Formula, Space group, Theory, Result
Sr2Pd2Pt2P3, "I-4m2, #119", r²SCAN, Bader partial charge averaged over Sr sites 1.43 e; Bader partial charge averaged over Pd sites -0.20 e; Bader partial charge averaged over Pt sites -0.67 e; Bader partial charge averaged over P sites -0.37 e
δ-Ga, -, r²SCAN, Bader partial charge averaged over Ga sites 0.00 e
Bi2Sn2O7, "Cc, #9", r²SCAN, Bader partial charge averaged over Bi sites 1.97 e; Bader partial charge averaged over Sn sites 2.60 e; Bader partial charge averaged over O sites -1.30 e
La8Sb5Se, I-4, r²SCAN+rVV10, Bader partial charge averaged over La sites 1.29 e; Bader partial charge averaged over Sb sites -1.76 e; Bader partial charge averaged over Se sites -1.52 e
TeSe, "Fddd, #70", r²SCAN+rVV10, Bader partial charge averaged over Te sites 0.33 e; Bader partial charge averaged over Se sites -0.33 e
MgZr3Ru2, "P4/mmm, #123", r²SCAN, Bader partial charge averaged over Mg sites 1.35 e; Bader partial charge averaged over Zr sites 1.07 e; Bader partial charge averaged over Ru sites -1.81 e
Tl2ZnV3F12, "C2/m, #12", r²SCAN+U, Bader partial charge averaged over Tl sites 0.91 e; Bader partial charge averaged over Zn sites 1.54 e; Bader partial charge averaged over V sites 1.98 e; Bader partial charge averaged over F sites -0.77 e
Ni3VSe2S2, "Cmm2, #35", r²SCAN, Bader partial charge averaged over Ni sites 0.43 e; Bader partial charge averaged over V sites 1.35 e; Bader partial charge averaged over Se sites -0.57 e; Bader partial charge averaged over S sites -0.75 e
BiNbO4, Pnna, r²SCAN, Bader partial charge averaged over Bi sites 2.00 e; Bader partial charge averaged over Nb sites 2.88 e; Bader partial charge averaged over O sites -1.22 e
La2PtCu, Amm2, r²SCAN, Bader partial charge averaged over La sites 1.36 e; Bader partial charge averaged over Pt sites -1.74 e; Bader partial charge averaged over Cu sites -0.97 e
Cs3YTh2Te6, "C2/m, #12", r²SCAN+rVV10, Bader partial charge averaged over Cs sites 0.73 e; Bader partial charge averaged over Y sites 1.79 e; Bader partial charge averaged over Th sites 1.91 e; Bader partial charge averaged over Te sites -1.30 e
In3Te2Se2, C2/m, r²SCAN+rVV10, Bader partial charge averaged over In sites 0.96 e; Bader partial charge averaged over Te sites -0.57 e; Bader partial charge averaged over Se sites -0.87 e
Sc2HfTiP4, "P2/m, #10", r²SCAN, Bader partial charge averaged over Sc sites 1.66 e; Bader partial charge averaged over Hf sites 1.87 e; Bader partial charge averaged over Ti sites 1.58 e; Bader partial charge averaged over P sites -1.69 e
CsRb2CaBr5, "Immm, #71", r²SCAN+rVV10, Bader partial charge averaged over Cs sites 0.88 e; Bader partial charge averaged over Rb sites 0.85 e; Bader partial charge averaged over Ca sites 1.54 e; Bader partial charge averaged over Br sites -0.82 e
C10H18O3, "P-1, #2", r²SCAN+rVV10, Bader partial charge averaged over C sites 0.22 e; Bader partial charge averaged over H sites 0.08 e; Bader partial charge averaged over O sites -1.23 e
Li2PbCeCl8, "P-1, #2", r²SCAN+rVV10, Bader partial charge averaged over Li sites 0.90 e; Bader partial charge averaged over Pb sites 1.36 e; Bader partial charge averaged over Ce sites 2.21 e; Bader partial charge averaged over Cl sites -0.67 e
Ca3Au4P2, C2/m, r²SCAN, Bader partial charge averaged over Ca sites 1.48 e; Bader partial charge averaged over Au sites -0.73 e; Bader partial charge averaged over P sites -0.76 e
HfRhPt2, "P4/mmm, #123", r²SCAN, Bader partial charge averaged over Hf sites 1.93 e; Bader partial charge averaged over Rh sites -0.38 e; Bader partial charge averaged over Pt sites -0.77 e
Na3CePu2Se6, C2/m, r²SCAN+rVV10, Bader partial charge averaged over Na sites 0.86 e; Bader partial charge averaged over Ce sites 1.79 e; Bader partial charge averaged over Pu sites 1.74 e; Bader partial charge averaged over Se sites -1.31 e
Y8P3Te4S, R-3m, r²SCAN+rVV10, Bader partial charge averaged over Y sites 1.73 e; Bader partial charge averaged over P sites -2.14 e; Bader partial charge averaged over Te sites -1.42 e; Bader partial charge averaged over S sites -1.71 e
RbPbSb, "P6_3mc, #186", r²SCAN+rVV10, Bader partial charge averaged over Rb sites 0.73 e; Bader partial charge averaged over Pb sites -0.01 e; Bader partial charge averaged over Sb sites -0.72 e
Zn2Ga4Sn, "C2/m, #12", r²SCAN, Bader partial charge averaged over Zn sites 0.06 e; Bader partial charge averaged over Ga sites -0.09 e; Bader partial charge averaged over Sn sites 0.24 e
Pt7Ge, "Fm-3m, #225", r²SCAN, Bader partial charge averaged over Pt sites -0.12 e; Bader partial charge averaged over Ge sites 0.82 e
Cu6ZnGa2, "C2/m, #12", r²SCAN, Bader partial charge averaged over Cu sites -0.09 e; Bader partial charge averaged over Zn sites 0.17 e; Bader partial charge averaged over Ga sites 0.18 e